First-principles data

r2SCAN gives YSbB<sub>2</sub>F<sub>14</sub> (No. 20) a computed band gap of 6.13 eV.